DFT results

At the HISS level, interstitial oxygen near the 4H-SiC(112̄0)/SiO₂ interface (within amorphous SiO₂, 1.0 Å off interface 2, attached to 2 Si in charge state q = +2, to 2 Si in charge state q = -2) (remark: one site in one model; shallow levels aren't counted; includes a wider rearrangement of the stack; its rebonding leaves an atom further out short of a bond; the defect moves or rebonds away from this site; its depth differs with its charge) shows a lowest-formation-energy charge state with the Fermi level at the valence band edge of 4H-SiC of 2 e and a stable defect charge in the n-type limit (EF = E_CBM) of 4H-SiC of -2 e.